DFT results

Q: What does r2SCAN + T-matrix and Boltzmann transport give for the point defect P_C in 3C-silicon carbide ([defect] = 1×10²⁰ cm⁻³, q = +1, ignoring scattering from mobile carriers) (remark: this method missed its lab check on dopants that give free carriers; the defect's scattering is probably a little low)?
A: The average rate of phonon scattering by defects at 2 THz from bond-stiffness changes alone is 0.024 ns⁻¹, the average rate of phonon scattering by defects at 3 THz from bond-stiffness changes alone is 0.15 ns⁻¹, the average rate of phonon scattering by defects at 4 THz from bond-stiffness changes alone is 0.59 ns⁻¹, the average rate of phonon scattering by defects at 6 THz from bond-stiffness changes alone is 4.8 ns⁻¹, the average rate of phonon scattering by defects at 8 THz from bond-stiffness changes alone is 45 ns⁻¹ and the average rate of phonon scattering by defects at 12 THz from bond-stiffness changes alone is 49 ns⁻¹.

Q: What does HSE06 (partly with r2SCAN force constants) + T-matrix and Boltzmann transport give for vanadium on the aluminum site in 2H-aluminum nitride (defect conc. 1E20/cm³, zero charge, 2 unpaired e⁻) (remark: the same calculation in r2SCAN missed its lab check; leaves out scattering by the defect's spin or reorientation)?
A: The average rate of phonon scattering by defects at 2 THz from bond-stiffness changes alone is 0.19 ns⁻¹, the average rate of phonon scattering by defects at 3 THz from bond-stiffness changes alone is 1.0 ns⁻¹, the average rate of phonon scattering by defects at 4 THz from bond-stiffness changes alone is 4.0 ns⁻¹, the average rate of phonon scattering by defects at 6 THz from bond-stiffness changes alone is 64 ns⁻¹, the average rate of phonon scattering by defects at 8 THz from bond-stiffness changes alone is 42 ns⁻¹ and the average rate of phonon scattering by defects at 12 THz from bond-stiffness changes alone is 14 ns⁻¹.